Calculated properties

previously adsorbate-free (110) face of rutile-structure TiO2 loaded with 5.2 HF per square nanometer, 1.15 nm² surface cell by r²SCAN+rVV10 (remark: a rebuilt layer, which a real surface needn't reach; from a provisional projection; sensitive to the slab's thickness) => mean ICOHP per F–Ti bond, added F with 2 Ti neighbours -3.24 eV, avg. F-Ti bond order from ICOBI, added F on 2 Ti 0.38